formula; space group; functional; resistivity ρ at 300 K [micro-ohm cm]
hexagonal SrPdSb; P6_3/mmc; r²SCAN; 32.4